Calculated properties

Task: estimate the r2SCAN result for Pd4ScSb [C2/m].
Answer: mean interband ε2 from 800 to 2500 nm 24

Task: estimate the r2SCAN result for CrKS2 [R-3m].
Answer: bulk over shear modulus 1.56, longitudinal sound speed 6.00 km/s, transverse sound speed 3.53 km/s, mean sound speed 3.91 km/s, Debye temperature 426 K and minimum lattice thermal conductivity 0.97 W/(m K)

Task: estimate the r2SCAN result for AgZnAl14 [Amm2].
Answer: electrons per atom (filled shells, Ag 4d) 9.7, band centre from the Fermi level (filled shells, Ag 4d) -6.14 eV, electrons per atom (filled shells, Zn 3d) 9.9, band centre from the Fermi level (filled shells, Zn 3d) -8.04 eV, electrons per atom (filled shells, Al 3p) 2.1 and band centre from the Fermi level (filled shells, Al 3p) -4.53 eV

Q: What does r2SCAN give for WThB4 [Cmmm]?
A: The energy of formation is -0.56 eV per atom.

Task: estimate the r2SCAN result for Y8AsP3S4 [R-3m].
Answer: bulk modulus 91 GPa

Q: What does r²SCAN+rVV10 give for ZnNa6Te4 [P6_3mc]?
A: The theoretical least direct gap with spin-orbit coupling is 1.87 eV.

Q: What does r2SCAN give for SrAu2GaAl [P4/nmm]?
A: The mean Bader charge (Sr) is 1.43 e, the mean Bader charge (Au) is -1.67 e, the mean Bader charge (Ga) is 0.28 e and the mean Bader charge (Al) is 1.63 e.

Task: estimate the r²SCAN+rVV10 result for BiBa4P [P4/mmm].
Answer: interband ε2 (0.5 eV) 12, interband ε2 (0.75 eV) 3.5, interband ε2 (1 eV) 2.9, interband ε2 (1.25 eV) 2.5, interband ε2 (1.5 eV) 4.3 and interband ε2 (2 eV) 4.1